| formula | space group | case | method | remark | result |
|---|---|---|---|---|---|
| diamond-cubic Ge | - | Rh_{Ge}, lowest-energy configuration for each charge state | HSE06 | the spin is unsure | acceptor ionization energy (0/-1) 0.47 eV; rate of change with pressure of E_T − E_V for the (0/-1) level -5 meV/GPa; pressure coefficient of E_C − ε(0/-1) 56 meV/GPa |
| baddeleyite-type HfO2 | - | nearest-neighbor V_{Hf}–W_{Hf} pair, N↑ − N↓ equivalent to 0 μB at q = -2 and 1 μB at q = -3 | HISS | this method missed its lab check | (-2/-3) defect level above the top of the valence band 4.36 eV; (-2/-3) defect level below the bottom of the conduction band 2.22 eV |
| ordered Hf0.5Zr0.5O2 | Pc, no. 7 | nearest-neighbor H_{i}–F_{O} pair, 1Hf+2Zr-coordinated O site (mean 2.11 Å), net spin polarization 1 μB in the +1 charge state and 0 μB in the 0 charge state, +1 state taken in its metastable configuration | DD-r2SCAN | one charge is never the lowest (negative U) | (+1/0) defect level above the top of the valence band 2.33 eV; donor ionization energy (+1/0) 4.01 eV |
| InGaZnO4 (indium gallium zinc oxide) | P2/m, no. 10 | nearest-neighbor F_{i}–F_{O} pair, cations ordered, O site, first shell of 2 Ga + 2 Zn with mean distance 1.99 Å, m_tot = 2 μB at q = +2 and 1 μB at q = +1, metastable (not lowest-energy) state at q = +1 | DD-r2SCAN | - | (+2/+1) defect level above the top of the valence band 0.77 eV; (+2/+1) defect level below the bottom of the conduction band 3.31 eV |
| 3C-SiC | F-43m | Cu on Si's site, net spin 2 μB at charge +1 and 3 μB at charge 0 | DD-r2SCAN | the spin is unsure | (+1/0) defect level above the top of the valence band 0.28 eV; donor ionization energy (+1/0) 2.33 eV |
| ordered Mg0.75Cd0.25Te | P-43m, no. 215 | Rh_{Mg}, ordered alloy | r2SCAN+rVV10 with HSE06 band edges | spin-orbit coupling matters here, and is left out; less sure for a partly filled d or f shell; the host's gap may be too narrow | (+1/0) defect level above the top of the valence band 0.62 eV; donor ionization energy (+1/0) 2.14 eV; acceptor ionization energy (0/-1) 1.90 eV; (0/-1) defect level below the bottom of the conduction band 0.85 eV |
| beta-Ga2O3 | C2/m, no. 12 | nearest-neighbor V_{Ga}–F_{O} pair, with the Ga site 4-coordinated by O (⟨d⟩ = 1.84 Å) and the O site 3-coordinated by Ga (⟨d⟩ = 1.91 Å), net spin moment 3 μ_B at q = +1, 2 μ_B at q = 0, q = +1 metastable | HISS | this method missed its lab check | (+1/0) defect level above the top of the valence band 1.10 eV; donor ionization energy (+1/0) 4.29 eV |
| yttrium aluminum garnet (Y3Al5O12) | - | P_{O} | DD-RSH-CAM | an unsure finite-size correction; the host's gap may be too wide; this method missed its lab check | (+7/+5) defect level above the top of the valence band 2.52 eV; (+7/+5) defect level below the bottom of the conduction band 5.56 eV |
| α-quartz SiO2 | - | nearest-neighbor N_{O}–Ge_{Si} pair, lowest-energy configuration for each charge state | DD-r2SCAN | not checked against measurements | acceptor ionization energy (0/-1) 5.52 eV; rate of change with pressure of E_T − E_V for the (0/-1) level 13 meV/GPa; pressure coefficient of E_C − ε(0/-1) 116 meV/GPa |
| monoclinic ZrO2 | P21/c, no. 14 | Ga_{Zr}, N↑ − N↓ equivalent to 2 μB at q = +1 and 1 μB at q = 0, higher-lying local minimum at q = 0 | HSE06 | the same atoms are lower as another defect; the host itself traps this carrier about as well | (+1/0) defect level above the top of the valence band 0.64 eV; donor ionization energy (+1/0) 4.65 eV |
| LiNbO3-type LiTaO3 | - | Pt_{i} | DD-RSH-CAM | a lower state may be missing; spin-orbit coupling matters here, and is left out; less sure for a partly filled d or f shell; an unsure finite-size correction; a charge may not be stable; the carriers may be the host's own; the guest may have taken a host atom's site; this method missed its lab check | (+6/+5) defect level above the top of the valence band 1.16 eV; (+6/+5) defect level below the bottom of the conduction band 5.38 eV |
| MgO | Fm-3m | C on O's site, net spin 1 μB at charge +3 and 2 μB at charge +2, in a metastable form at charge +2 | DD-r2SCAN | it has rearranged away from the named sites; one charge is never the lowest (negative U) | (+3/+2) defect level above the top of the valence band 5.11 eV; (+3/+2) defect level below the bottom of the conduction band 3.51 eV |